GeAsTe$_{2}$ (#123) by r²SCAN+rVV10 -> D$_{calc}$ 6.53 g/cm³, energy above the convex hull of competing phases 109 meV per atom, cohesive energy E$_{c}$ 2.96 eV/atom, density of states at the Fermi level 0.48 per eV per atom
Cu$_{3}$Sc$_{2}$Si (#194) by r²SCAN -> D$_{calc}$ 5.81 g/cm³, energy above the convex hull of competing phases 8 meV per atom, cohesive energy E$_{c}$ 4.53 eV/atom, density of states at the Fermi level 0.51 per eV per atom
PbGe$_{3}$Se$_{4}$ (#6) by r²SCAN+rVV10 -> D$_{calc}$ 6.21 g/cm³, energy above the convex hull of competing phases 45 meV per atom, cohesive energy E$_{c}$ 3.57 eV/atom
TiMoN2 (P-6m2) by r²SCAN -> D$_{calc}$ 7.35 g/cm³, cohesive energy E$_{c}$ 6.05 eV/atom, density of states at the Fermi level 0.443 per eV per atom
Ga2Ge2O7 (C2/c) by r²SCAN -> D$_{calc}$ 4.98 g/cm³, energy above the convex hull of competing phases 36 meV per atom, cohesive energy E$_{c}$ 4.93 eV/atom
Zr$_{2}$CO (#15) by r²SCAN -> D$_{calc}$ 6.92 g/cm³, energy above the convex hull of competing phases 45 meV per atom, cohesive energy E$_{c}$ 7.41 eV/atom, density of states at the Fermi level 0.30 per eV per atom
ZnSrO$_{2}$ (#62) by r²SCAN+rVV10 -> D$_{calc}$ 5.66 g/cm³, energy above the convex hull of competing phases -14 meV per atom, cohesive energy E$_{c}$ 4.71 eV/atom
Sr$_{4}$LaO$_{10}$B$_{3}$ (#8) by r²SCAN -> D$_{calc}$ 4.31 g/cm³, energy above the convex hull of competing phases 9 meV per atom, cohesive energy E$_{c}$ 6.39 eV/atom
YRh2Si (Fm-3m) by r²SCAN -> D$_{calc}$ 8.35 g/cm³, energy above the convex hull of competing phases 364 meV per atom, cohesive energy E$_{c}$ 5.65 eV/atom, density of states at the Fermi level 0.50 per eV per atom
ordered Hf$_{0.5}$Ti$_{0.5}$O$_{2}$ (#13), non-spin-polarized by r²SCAN+U -> D$_{calc}$ 7.23 g/cm³ [experiment: Hf0.5Ti0.5O2 (Pbcn): density = 7.21 g/cm³]
Mn$_{3}$Se$_{4}$O$_{12}$ (#14) by r²SCAN+U+rVV10 -> D$_{calc}$ 4.28 g/cm³, energy above the convex hull of competing phases 18 meV per atom
InZnAsS (#160) by r²SCAN -> D$_{calc}$ 4.91 g/cm³, energy above the convex hull of competing phases 113 meV per atom, cohesive energy E$_{c}$ 3.00 eV/atom
ordered Ga$_{0.5}$Al$_{0.5}$N (#156) by rev-vdW-DF2 -> D$_{calc}$ 4.67 g/cm³, energy above the convex hull of competing phases 9 meV per atom
Cd$_{2}$MgSe$_{3}$ (#44) by r²SCAN+rVV10 -> D$_{calc}$ 4.88 g/cm³, energy above the convex hull of competing phases 8 meV per atom, cohesive energy E$_{c}$ 3.06 eV/atom
BiCa$_{2}$O$_{4}$ (#55) by r²SCAN+rVV10 -> D$_{calc}$ 5.92 g/cm³, cohesive energy E$_{c}$ 5.02 eV/atom, density of states at the Fermi level 0.31 per eV per atom
AgBaGe (#44) by r²SCAN -> D$_{calc}$ 6.64 g/cm³, energy above the convex hull of competing phases 33 meV per atom, cohesive energy E$_{c}$ 3.41 eV/atom, density of states at the Fermi level 0.17 per eV per atom